Calculations on the Ga monomer on monolayer WS2 with r²SCAN+rVV10 yield a d_min(adatom–S) at the lowest-energy adsorption site of 2.64 Å, a perpendicular height over the clean surface's highest atom, in the most favorable site of 2.09 Å, a Bader charge at the most stable site of 0.50 e and an adatom local spin magnetic moment, magnitude, by Hirshfeld analysis at the energetically most favorable site of 0.27 Bohr magnetons.
With r²SCAN+rVV10, we obtain for a single P adatom on monolayer 1T-ZrS2 a d_min(adatom–S) at the lowest-energy adsorption site of 2.08 Å, a perpendicular height over the clean surface's highest atom, in the most favorable site of 1.49 Å, a Bader charge at the most stable site of 0.22 e and an adatom local spin magnetic moment, magnitude, by Hirshfeld analysis at the energetically most favorable site of 0.68 Bohr magnetons.
Calculations on one chromium atom adsorbed on a 1T-phase HfS2 monolayer with r²SCAN+rVV10 (remark: may depend on the cell and k-mesh) yield a nearest S neighbor distance in the transition-state geometry of the most favorable hop of 2.33 Å, a vertical distance above the clean surface's outermost atom at the saddle of the minimum-barrier hop of 1.34 Å, a Bader charge at the saddle point of the lowest-barrier hop of 0.90 e and an adatom local spin magnetic moment, magnitude, by Hirshfeld analysis at the saddle of the minimum-barrier hop of 4.40 Bohr magnetons.